When O₃ adsorbed on Rh(111) already carrying 9.9 O adatoms per square nanometre (slab area 1.01 × 10⁻¹⁴ cm² per cell) is calculated with RPBE//rev-vdW-DF2 (remark: the same calculation in rev-vdW-DF2 missed its lab check on clean surfaces; the layer rearranges into a higher form than its reference, and a lower one may exist; it may split as it lands; the search may have missed a lower arrangement of the layer), the chemisorption or physisorption energy (negative if bound) is -0.27 eV.

We ran r2SCAN+rVV10 on one CO2 molecule in hydrogenated amorphous silicon, with 10% H (modelled as H12Si108) (at one cell's lowest site, centred 2.8 Å from the nearest atom of the undisturbed glass, closest contact O to Si 2.87 Å, at rest) (remark: a learned potential made the glass; for the intact gas, which may also react with the glass) and found that its 7th largest harmonic wavenumber of the guest species with the host immobilized is 140 cm⁻¹, its 8th largest harmonic wavenumber of the guest species with the host immobilized is 120 cm⁻¹ and its 9th largest harmonic wavenumber of the guest species with the host immobilized is 100 cm⁻¹.

When Zr grown pseudomorphically on the clean (100) surface of cubic TaN is calculated with RPBE (remark: the same calculation in r2SCAN+rVV10 missed its lab check on wetting; includes a change of the substrate itself; a soft, vacancy-free slab, unlike the real crystal; the slab's layers can slide, which moves energies by 0.2 eV), the formation energy per atom of monolayer 3 relative to the unstrained bulk metal is -0.15 eV.

We ran r2SCAN+rVV10 on octafluorocyclobutane adsorbed on Si(111), with one H on each top Si atom (molecular adsorption, coverage 0.87 nm⁻²) (remark: not checked against measurements) and found that its E_slab+ads − E_slab − E_ads,free is -0.23 eV.

When AbA CaC AbA CaC AbA-stacked 5-layer MoS₂ (anion positions in capital letters, lowest atomic plane first) is calculated with r2SCAN+rVV10 (remark: not checked against measurements), the avg. ESP at layer 2 atoms minus avg. ESP at layer 1 atoms (bottom-up numbering) is 61.6 mV, the interlayer electron transfer from layer 1 up to layer 2 is -1.81 ×10¹² cm⁻², the avg. ESP at layer 3 atoms minus avg. ESP at layer 2 atoms (bottom-up numbering) is -54.0 mV, the interlayer electron transfer from layer 2 up to layer 3 is 1.80 ×10¹² cm⁻², the avg. ESP at layer 4 atoms minus avg. ESP at layer 3 atoms (bottom-up numbering) is 54.0 mV and the interlayer electron transfer from layer 3 up to layer 4 is -1.80 ×10¹² cm⁻².

We ran r2SCAN on HSE06 geometries on the point defect Cu_Si in 4H-silicon carbide (4H polytype, charge 0, spin 3/2, on the hexagonal site of Si, about C3v symmetry, nucleus: Si with 4 C at 1.86 to 1.90 Å, 3.1 Å from the atom with the most spin, mean of 3 alike) and found that its spin-up minus spin-down electron count in the atom's Voronoi cell is 0.011 electrons.

We ran r2SCAN+rVV10 with HSE06 band edges on the point defect Cᵢ in rhombohedral antimony(III) telluride (remark: a lower state may be missing; this method missed its lab check) and found that its most positive thermodynamically stable charge state is 0.00 e and its lowest stable defect charge state is -2 e.

When the reaction Co(tmeda)(C2H5)Cl* → Co(tmeda)(C2H4)Cl* + H* on Al/Co-terminated CoAl(110) (tmeda: tetramethylethylenediamine) is calculated with r2SCAN+rVV10//rev-vdW-DF2 (remark: the same calculation in rev-vdW-DF2 missed its lab check; the energy of spin polarization is rev-vdW-DF2's; the program warned about an electronic state; the slab's lower magnetic state isn't used), the transition-state energy relative to the adsorbed reactant is 0.27 eV.

We ran LC-ωPBE-D3(BJ)/SMD//B3LYP-D4 on Si–C scission (cluster: Si(CH₃)₃-CH₃, model for: low-k SiCOH, etchant: aq. F⁻) (extra explicit H2O: 3, etchant: 1 mol/L, pathway: direct, no adduct) (remark: this method missed its lab check; B3LYP-D4 and ωB97M-V disagree, so the saddle may be misplaced) and found that its effective activation Gibbs energy at 25 °C (maximum rise above the lowest preceding minimum, reactants included) is 214.1 kJ mol⁻¹ and its log10 of the pseudo-first-order Eyring rate constant per bond in s⁻¹ at 25 °C and 1 mol/L etchant is -24.7.

We ran r2SCAN on an O atom (bonded to 4 Zn; 3.14 Å from the defect) at interstitial H (charge -1; as a hydroxyl; nearest metals Zn at 2.3 Å, Zn at 2.4 Å, Zn at 2.5 Å, Zn at 2.7 Å and Zn at 2.9 Å) in In-Zn-O in the amorphous phase (In:Zn at. ratio 1:3) (remark: such values missed their lab check; a learned potential made the glass; it may ionize in a larger cell; metals trap two of the electrons, and in HSE06 such forms are almost never as stable as charge +1; includes a lasting rearrangement of the glass) and found that its ¹⁷O quadrupole coupling constant (C_Q) is -3.23 MHz and its asymmetry parameter of the nuclear quadrupole interaction is 0.27.

When monoclinic (P21/c) Hf0.5Zr0.5O2 with Ge on 18.8% of the cation sites (stress-free, one quasi-random Hf13Zr13Ge6O64 cell) is calculated with r2SCAN+rVV10 (remark: not checked against measurements; the monoclinic phase is strongly distorted), the bulk modulus K (VRH) is 190 GPa and the G_H is 81 GPa.

We ran transition-state theory on optB88-vdW//r2SCAN+rVV10 on the reaction O-H* + MoCl5 → O-MoCl4* + HCl at a full inhibitor layer of butylphosphonic acid (bound by BuPO3H2 + OH* → PC4H10O3* + H2O; 1.4 per nm²) on model native oxide of W: a-WO₃, 4.1 OH nm⁻² (at a gas pressure of 10 Pa, in a 1.46 nm² simulation cell) (remark: not checked against measurements; from a constrained structure, not a true saddle; one patch of a glass that a learned potential made; the products lie above the transition state; the separated products may be too high; with estimated vibrations) and found that its log10 of the net rate per site in s⁻¹ at 250 °C, ignoring competing reactions is -1.6, its log10 of the net rate per site in s⁻¹ at 400 °C, ignoring competing reactions is -0.9 and its log10 of the net rate per site in s⁻¹ at 550 °C, ignoring competing reactions is -0.5.

When hexagonal wurtzite Al₀.₇₅Sc₀.₂₅N with a cation-site Zn fraction of 2.08% and an anion-site O fraction of 2.08% (fully relaxed Al₃₅Sc₁₂ZnN₄₇O supercell, one special quasi-random structure) is calculated with HSE06 (remark: this method missed its lab check), the theoretical E_g (counting any defect levels) is 4.7 eV.

When a wurtzite-type Al₀.₇₅Y₀.₂₅N(0001) capacitor with Ta-terminated TaN(111) electrodes at zero bias (t_FE = 8 cation layers, ordered alloy (minority-cation zigzag chains), B1-TaN strained to match the FE, single domain, abrupt electrode/FE interfaces) is calculated with r2SCAN+rVV10 (remark: not checked against measurements; the electrode is strained by up to 7.8%; an electrode reconstructed), the out-of-plane electric field E_film (negative if opposed to the polarization P) is 2.2 MV/cm.

When an H atom (neighbours Ga at 1.56 Å (which has 3 O), Zn at 1.98 Å (4 O), Zn at 2.03 Å (4 O); nearest O at 2.36 and 2.45 Å) at an O vacancy holding one H (charge 0; as H on metal; the missing O was bonded to 2 Ga and 2 Zn; nearest metals Zn at 1.8 Å, Ga at 1.9 Å, Zn at 2.2 Å, Ga at 2.3 Å and Ga at 3.2 Å) in Ga-Zn-O in the amorphous phase (Ga:Zn at. ratio 5:1) is calculated with r2SCAN (remark: not checked against measurements; a learned potential made the glass; this form is never the stable one in HSE06), the ¹H a_iso is 12 MHz, the ¹H hyperfine coupling tensor principal component (smallest in magnitude) is 10.7 MHz, the ¹H HFCC (intermediate-magnitude principal component) is 11.3 MHz and the A_max(¹H) (hyperfine principal value of largest magnitude) is 13.9 MHz.

We ran r2SCAN+rVV10 on InMe3 adsorbed on amorphous Si2N2O with 1.7 NH2, 3.4 OH and 3.4 NH per nm² (coverage 0.85 per nm², intact) (remark: one small patch, and a learned potential made the glass; the surface is metastable, as it has a lower form) and found that its net charge of the adsorbed species by Bader partitioning is 0.00 e and its vacuum energy level shift on adsorption is 0.27 eV.